LAK on r²SCAN geometries predicts that heavily doped Si (Fd-3m) with N substituting for 1.56% of the host atoms (7.7×10²⁰ cm⁻³) (periodically repeated neutral impurity with 3m point symmetry, at the pure host's r2SCAN lattice constants, SOC not included) (remark: not checked against measurements; another form is close in energy, and other methods may prefer it) has a doping-induced shift of the lowest sublevel of the split Ec (minority spin, ↓) of -0.123 eV, a spectral weight of the lowest minority-spin CBM-derived level of 51 %, a doping-induced energy shift of the second-lowest CBM sublevel, minority spin of 0.121 eV, a minority-spin spectral weight of the second-lowest level of the split conduction band edge of 21 %, a shift on doping of the third-lowest level into which the conduction band edge splits (minority spin) of 0.301 eV and a spectral weight of the third-lowest level into which the conduction band edge splits (minority spin) of 24 %. LAK on r²SCAN geometries predicts that a Ga atom (bonded to 4 O; 3.88 Å from the defect) at an O vacancy holding one H (charge +1; as H on metal; the missing O was bonded to 2 Ga and 1 Zn; nearest metals Ga at 1.8 Å, Zn at 2.0 Å, Ga at 2.8 Å, Zn at 3.2 Å and In at 3.3 Å) in a-InGaZnO₄ (remark: such values missed their lab check; a learned potential made the glass) has a ⁷¹Ga NMR quadrupolar coupling parameter C_Q of -12.5 MHz. DD-r²SCAN predicts that a defect pair of Hf at the Si position and an O vacancy in α-quartz silica (P3₂21, no. 154) (net magnetization 0 μB (q = +2), 1 μB (q = +1), metastable geometry for q = +1) (remark: it has rearranged away from the named sites; one charge is never the lowest (negative U); an unsure charge correction) has a ΔQ (+2/+1) of 24.18 amu^½ Å and a largest shift in atomic position between the relaxed +2 and +1 charge states of 1.72 Å. HISS predicts that oxygen vacancy in amorphous In₂O₃ (structure 1, 180 atoms per cell) (remark: a learned potential made the glass; not checked against measurements) has an EC − ε(+2/0) with each charge state at its lowest-energy site of -0.42 eV. a mean-field microkinetic model on optB88-vdW//rev-vdW-DF2 (worse than guessing on published processes) predicts that thermal atomic layer deposition of CoSi from sequential pulses of cyclopentadienylcobalt dicarbonyl and SiH₂Cl₂ on the Co/Si-terminated CoSi(100) surface (doses: 10 Pa for 2 s then 100 Pa for 10 s, with 5 s purges) (remark: this model missed its lab check; growth from the precursor alone may be false; the model has no sink for the precursor's carbon, so any that stays limits growth; some by-products' volatility is assumed; no growth of CoSi, with solid C favoured; that may be false, as this functional puts deposition too far uphill) has a net areal density of Co atoms added per cycle at 100 °C of 0.00 atoms/nm², a net areal density of Si atoms added per cycle at 100 °C of 0.00 atoms/nm², a net areal density of Co atoms added per cycle at 200 °C of 0.00 atoms/nm² and a net areal density of Si atoms added per cycle at 200 °C of 0.00 atoms/nm². HSE06 + Boltzmann transport with a constant relaxation time gives SrIrIn₄ (Pmma, no. 51) (relaxed using the r2SCAN functional, b the shortest axis and a the longest) (remark: the same calculation in r2SCAN missed its lab check on Hall coefficients for a constant mean free path) an ordinary Hall effect (OHE) coefficient in a weak a-axis magnetic field at 295 K (negative for electrons) of 9.07 ×10⁻¹⁰ m³/C, an ordinary Hall effect (OHE) coefficient in a weak b-axis magnetic field at 295 K (negative for electrons) of 9.64 ×10⁻¹⁰ m³/C, a low-field ordinary Hall coeff. (295 K, B ∥ c, n-type negative) of 6.90 ×10⁻¹⁰ m³/C and an ordinary Hall coefficient R0 in the weak-field limit at 295 K, averaged over directions (negative for electron-like carriers) of 8.54 ×10⁻¹⁰ m³/C. ωB97X-D3(BJ) gives gaseous LuI2⁻ (singlet, anion of: lutetium diiodide) an E_ZPE of 0.021 eV. PBEsol on r²SCAN geometries predicts that migration of the Ti interstitial in tantalum nitride (P6̄m2, no. 187) (remark: not checked against measurements; a lower path may be missing) has a migration barrier within the (001) plane of 2.08 eV, an upper bound on the barrier to 3D long-range migration, Em of 2.53 eV and an E_sol of Ti at the highest saddle point (μ_Ti = E_bulk) of 12.89 eV. B2GP-PLYP-D3(BJ)//ωB97X-D3(BJ) predicts that gaseous Ir(NMe2)2⁻ (singlet, anion of: bis(dimethylamido)iridium) has an E(triplet) − E(singlet) of 0.65 eV. HSE06 on r²SCAN+rVV10 geometries gives vacancy-compensated Ga-doped ZrO₂ (monoclinic, P21/c) with 12.5% Ga on cation sites and 3.12% vacancies on O sites (epitaxially strained to the (111) plane of the polar phase at +2% biaxial strain, in its own lowest-energy orientation, single Zr₂₈Ga₄O₆₂ SQS) (remark: not checked against measurements) a calculated band gap (counting any defect levels) of 5.3 eV. r²SCAN+rVV10 gives the reaction Si-N + HBr → Si-Br + H-N of one molecule with one Si-N bond in amorphous SiCN:H dielectric whose H atomic fraction is 39% (represented by Si₃₆N₂₂C₂₈H₅₄) (at one 1.76 Å bond picked for a low transition state, with the attacked Si bonded to 1 H, 1 N and 2 C, and the leaving N to 3 Si at angles of 112° and 128° to the bond, in the product) (remark: the glass is a bond-switching model) an atoms-in-molecules (AIM) charge on the Si undergoing attack of 2.65 e, a QTAIM charge of the leaving N atom of -1.98 e, a q_Bader(Br of the molecule) of -0.68 e and a q_Bader(transferred H) of 0.44 e. r²SCAN on r²SCAN+rVV10 geometries predicts that a Si atom (in C3H9Si; bonded to 3 C, and to O of the surface) of reacted SiMe3(NHSiMe3) (split into C3H9Si (on O) and C3H10NSi (on Zr)) on clean monoclinic ZrO₂(1̄11) slab (adsorbed at a surface density of 0.75 × 10¹⁴ per cm²) (remark: other products may be lower) has a ground-state Bader charge of Si of 2.90 e, an atoms-in-molecules (AIM) charge on Si with the core vacancy present and its charge counted of 2.26 e and a Bader electrons gained by the adsorbate upon core-hole creation (overestimates the charge transfer) of 0.25. r²SCAN+rVV10//rev-vdW-DF2 predicts that TiBr₄* dissociation to TiBr₃* + Br* on the TiN(100) surface exposing both N and Ti (remark: this method puts whole depositions too far uphill) has a ΔE_rxn (species adsorbed separately) of 0.65 eV. RPBE ΔSCF on r²SCAN+rVV10 geometries predicts that a surface Al atom (bonded to 6 Ni and 4 Al, and to S of the adsorbate; level with the adsorbate-free surface's top heavy atom; one of 2 alike) beside reacted COS (split into CO (on Ni) and S (on Al and Ni)) on bare NiAl (110) substrate (adsorbed at a surface density of 1.08 × 10¹⁴ per cm²) (remark: its lab check passed, but had no case like this; other products may be lower) has an Al 2p3/2 binding energy shift relative to the substrate peak of 0.34 eV. B2GP-PLYP-D3(BJ)//ωB97X-D3(BJ) predicts that the dissociation of an isolated SiOBr₂ molecule into SiBr₂ and O⁻ upon capture of a free electron (remark: not checked against measurements) has an Eth (thermochemical, 0 K) of 4.08 eV. PBE0-D3(BJ)//ωB97X-D3(BJ) gives the gas-phase reaction Si(OCH3)3(CH2CH2CH3) + cyclo[OSiH2OSiH2OSiH2OSiH2] → Si(OCH3)2(CH2CH2CH3)(OSiH2OSiH2OSiH2OSiH2OCH3) (second reactant: a molecular model of a siloxane ring of four Si; surface modeled: silica) (remark: not checked against measurements) an enthalpy of the singlet transition state relative to the separated reactants at 298 K of 74.3 kJ/mol.